Crystal & Functional & Shortest bond from adsorbate Al to surface Ru [Å] & Shortest bond from adsorbate Al to surface Al [Å] & Shortest bond from adsorbate F to surface Al [Å] & Shortest bond from adsorbate H to surface Ru [Å] & Longest Al-F bond length within the adsorbate [Å] & Al-H bond length within the adsorbate [Å] \\
\hline
AlHF₂ on Al/Ru-terminated RuAl(110) & rev-vdW-DF2 & 2.48 & 2.72 & 1.99 & 1.68 & 1.80 & 1.93 \\